ZnTe, Ni_Zn | r2SCAN+rVV10 with HSE06 band edges | unpaired-electron count n_unp at a net charge of 0: 2 | unpaired-electron count n_unp at a net charge of -1: 1 | unpaired-electron count n_unp at a net charge of -2: 0.00
orthorhombic Ba4PtTi2O10 (space group Cmce), F_O, Wyckoff position 8f (0, 0.23, 0.35) | HSE06 hybrid DFT | trap level Et − Ev (+/−): 2.51 eV | trap depth Ec − Et (+/−): 1.20 eV
BaMg4Zn (space group Pmma), (100) surface, ending in half a plane of Mg over Mg and BaMgZn | r2SCAN meta-GGA | direction-averaged surface stress (tensile positive): 0.1 N/m
NdMgPt (space group P-62m), (10-10) surface, ending in Nd over Pt | r2SCAN meta-GGA | surface energy: 1.15 J m⁻²
ZnO, Mg_Zn-S_O pair | HSE06 hybrid DFT (remark: the host may rearrange around S_O(+2)) | association energy for EF at the VBM (isolated defects minus complex): -0.34 eV
cubic Y2O3, K_Y, crystallographic site 8a located at 0, 0, 0 | DD-RSH-CAM (remark: further charges may be stable) | E_ZPL (electron capture, initial charge -1): 4.58 eV | relaxation energy for electron capture in charge state -1: 1.35 eV | average phonon energy ⟨ħω⟩ for electron trapping at a defect of charge -1: 48 meV | lower bound on the Huang–Rhys factor S for electron capture in charge state -1: 27.9 | classical nonradiative multiphonon (NMP) barrier for electron capture in charge state -1: 1.94 eV | PL peak position for radiative electron capture by the -1 charge state: 3.23 eV
La2SiO5 (space group P21/c), (10-1) surface, ending in O over O and La, from the bulk band edges | HSE06 hybrid DFT | EA: 1.16 eV
orthorhombic Sr2Ir5B4(010) slab (space group Fmmm), terminated by half a plane of Sr2Ir over 2 B | r2SCAN meta-GGA | work function Φ: 2.60 eV
Co2AlSi (space group Fm-3m), (111) surface, ending in Co over Si | r2SCAN meta-GGA | work function Φ: 4.05 eV
La3CoWO6S3 (space group P63/m), Mg on La's site | r2SCAN with HSE06 band edges (remark: further charges may be stable) | E_ZPL (electron capture, initial charge 0): 1.38 eV | relaxation energy for electron capture in charge state 0: 0.40 eV | average phonon energy ⟨ħω⟩ for electron trapping at a defect of charge 0: 36 meV | lower bound on the Huang–Rhys factor S for electron capture in charge state 0: 11.3 | classical nonradiative multiphonon (NMP) barrier for electron capture in charge state 0: 0.59 eV | PL peak position for radiative electron capture by the 0 charge state: 0.98 eV
zinc-blende GeSi (space group F-43m), Si vacancy | r2SCAN with HSE06 band edges | trap level Et − Ev (−/2−): 0.60 eV | trap depth Ec − Et (−/2−): 0.50 eV
tetragonal CsAl(NH2)4(100) slab (space group P4/n), terminated by H over NH, from the bulk band edges | HSE06 hybrid DFT | E_vac − E_VBM: 4.96 eV